Simulation summary

[optB88-vdW] ordered W0.5Mo0.5Si2 (No. 67): electronic density of states near the Fermi level (within about 0.4 eV) = 0.122 states/eV per atom
[DFT (LDA)] rhombohedral elemental antimony (No. 166), As_Sb defect, 6.25% As doping (remark: doubtful: the k-mesh, or the interpolation on it, may be too coarse): electronic density of states near the Fermi level (within about 0.4 eV) = 0.200 states/eV per atom